Computed values

formula  system  theory  remark  result
gaseous Si(CH2Ph)(OMe)3  name: (benzyl)trimethoxysilane  r2SCAN-D4//ωB97X-D3(BJ)  not checked against measurements  IP_vert 8.19 eV; adiabatic ionization energy 7.72 eV
gaseous GaCl(OH2)  name: aquachlorogallium  B2GP-PLYP-D3(BJ)//ωB97X-D3(BJ)  not checked against measurements  IP_vert 9.31 eV; adiabatic ionization energy 8.57 eV; AEA (anion consists of loosely bound fragments) 0.29 eV; negative-ion vertical detachment energy (ion made up of loosely held fragments) 0.73 eV
gaseous BBr3(NCMe)  name: (acetonitrile)tribromoboron  ωB97M-V//ωB97X-D3(BJ)  not checked against measurements  IP_vert 9.23 eV; adiabatic ionization energy 8.80 eV; vertical electron affinity EA_v 0.00 eV; adiabatic electron affinity (AEA) 1.46 eV; E(neutral) − E(anion) at the anion's equilibrium geometry 3.22 eV
gaseous HfF3Cl  name: chlorotrifluorohafnium  CCSD(T)//ωB97X-D3(BJ)  not checked against measurements  IP_vert 12.66 eV; adiabatic ionization energy 12.06 eV; adiabatic electron affinity (AEA) 0.64 eV; E(neutral) − E(anion) at the anion's equilibrium geometry 2.21 eV
gaseous HfCpF  name: (cyclopentadienyl)fluorohafnium  PBE0-D3(BJ)//ωB97X-D3(BJ)  not checked against measurements; not a one-electron transition, so may not be a spectrum's first strong band  IP_vert 6.93 eV
gaseous Ni(CO)2(NH3)  name: amminedicarbonylnickel  CCSD(T)//ωB97X-D3(BJ)  not checked against measurements; a large triples correction  IP_vert 7.44 eV; adiabatic ionization energy 7.00 eV
gaseous InBr3(PMe3)  name: tribromo(trimethylphosphine)indium  B2GP-PLYP-D3(BJ)//ωB97X-D3(BJ)  not checked against measurements  IP_vert 9.34 eV; adiabatic ionisation energy (cation relaxes to weakly associated fragments) 8.77 eV; adiabatic electron affinity (AEA) 1.44 eV; E(neutral) − E(anion) at the anion's equilibrium geometry 2.61 eV
gaseous GaMe(CF3)  name: methyl(trifluoromethyl)gallium  PBE0-D3(BJ)//ωB97X-D3(BJ)  not checked against measurements  IP_vert 8.13 eV; adiabatic ionization energy 6.96 eV; vertical electron affinity EA_v 1.24 eV; adiabatic electron affinity (AEA) 1.74 eV; E(neutral) − E(anion) at the anion's equilibrium geometry 2.15 eV
gaseous Si(CF3)3  name: tris(trifluoromethyl)silicon  r2SCAN-D4//ωB97X-D3(BJ)  not checked against measurements  IP_vert 10.20 eV; first adiabatic ionization energy (cation relaxes to a rearranged structure) 6.54 eV; vertical electron affinity EA_v 2.52 eV; E(neutral) − E(anion) at the anion's equilibrium geometry 3.99 eV
gaseous Pt(MeCp)Me  name: methyl(methylcyclopentadienyl)platinum  PBE0-D3(BJ)//ωB97X-D3(BJ)  not checked against measurements; a ground state's spin is unsure  IP_vert 7.33 eV; adiabatic ionization energy 6.75 eV; vertical electron affinity EA_v 0.87 eV; adiabatic electron affinity (AEA) for forming the rearranged anion 1.47 eV
gaseous Sn(dmamp)2  name: bis(1-dimethylamino-2-methyl-2-propoxo)tin  r2SCAN-D4//ωB97X-D3(BJ)  not checked against measurements  IP_vert 6.76 eV; adiabatic ionization energy 6.49 eV
gaseous Mn(OH)(CO)3  name: tricarbonyl(hydroxo)manganese  PBE0-D3(BJ)//ωB97X-D3(BJ)  not checked against measurements; the double hybrid and the other functionals disagree  IP_vert 8.80 eV; vertical electron affinity EA_v 1.07 eV; adiabatic electron affinity (AEA) 1.62 eV; E(neutral) − E(anion) at the anion's equilibrium geometry 2.13 eV
gaseous Mo(MeCp)(CO)(NO)  name: carbonyl(methylcyclopentadienyl)(nitrosyl)molybdenum  r2SCAN-D4//ωB97X-D3(BJ)  not checked against measurements; the double hybrid and the other functionals disagree  IP_vert 7.06 eV; adiabatic ionization energy 7.00 eV
gaseous GeHFCl  name: chlorofluorogermyl radical  CCSD(T)//ωB97X-D3(BJ)  not checked against measurements  IP_vert 9.65 eV; adiabatic ionization energy 8.47 eV; vertical electron affinity EA_v 2.10 eV; adiabatic electron affinity (AEA) 2.85 eV; E(neutral) − E(anion) at the anion's equilibrium geometry 3.48 eV
gaseous SnMe3(NC4H8)  name: trimethyl(pyrrolidino)tin  PBE0-D3(BJ)//ωB97X-D3(BJ)  not checked against measurements  IP_vert 7.37 eV; adiabatic ionization energy 6.59 eV
gaseous SiF3Cl  name: chlorotrifluorosilane  CCSD(T)//ωB97X-D3(BJ)  -  IP_vert 13.35 eV; adiabatic ionization energy 12.62 eV; adiabatic electron affinity (AEA) -0.01 eV
gaseous Mg(NMe2)2  name: bis(dimethylamido)magnesium  B2GP-PLYP-D3(BJ)//ωB97X-D3(BJ)  not checked against measurements  IP_vert 7.46 eV; adiabatic ionization energy 7.20 eV; adiabatic electron affinity (AEA) 0.44 eV; E(neutral) − E(anion) at the anion's equilibrium geometry 1.04 eV
gaseous RhMeF  name: fluoro(methyl)rhodium  CCSD(T)//ωB97X-D3(BJ)  not checked against measurements  IP_vert 9.05 eV; adiabatic ionization energy 8.89 eV; vertical electron affinity EA_v 1.53 eV; adiabatic electron affinity (AEA) 2.15 eV; E(neutral) − E(anion) at the anion's equilibrium geometry 2.50 eV
gaseous InCl2(OH)  name: dichloro(hydroxo)indium  ωB97M-V//ωB97X-D3(BJ)  not checked against measurements  IP_vert 11.69 eV; adiabatic ionization energy 10.62 eV; vertical electron affinity EA_v 0.81 eV; adiabatic electron affinity (AEA) 2.09 eV; E(neutral) − E(anion) at the anion's equilibrium geometry 3.21 eV
gaseous InMe2(NEtMe)  name: (ethylmethylamido)dimethylindium  r2SCAN-D4//ωB97X-D3(BJ)  not checked against measurements  IP_vert 7.20 eV; adiabatic ionization energy 6.64 eV; adiabatic electron affinity (AEA) 0.47 eV; E(neutral) − E(anion) at the anion's equilibrium geometry 1.10 eV
gaseous MnMe(CO)  name: carbonyl(methyl)manganese  CCSD(T)//ωB97X-D3(BJ)  not checked against measurements; spin-contaminated; a structure keeps a stray imaginary mode  IP_vert 6.82 eV; adiabatic ionization energy 6.30 eV; vertical electron affinity EA_v 0.69 eV; adiabatic electron affinity (AEA) 0.74 eV
gaseous RhF2  name: rhodium difluoride  ωB97M-V//ωB97X-D3(BJ)  not checked against measurements  IP_vert 11.05 eV; adiabatic ionization energy 10.78 eV; vertical electron affinity EA_v 2.32 eV; adiabatic electron affinity (AEA) 2.51 eV; E(neutral) − E(anion) at the anion's equilibrium geometry 2.71 eV
gaseous Nb(NtBu)(NEt2)2  name: (tert-butylimido)bis(diethylamido)niobium  r2SCAN-D4//ωB97X-D3(BJ)  not checked against measurements  IP_vert 5.88 eV; first adiabatic ionization energy (cation relaxes to a rearranged structure) 5.43 eV; vertical electron affinity EA_v 0.19 eV; adiabatic electron affinity (AEA) 0.35 eV; E(neutral) − E(anion) at the anion's equilibrium geometry 0.31 eV
gaseous TiF2Cl2  name: dichlorodifluorotitanium  B2GP-PLYP-D3(BJ)//ωB97X-D3(BJ)  -  IP_vert 12.19 eV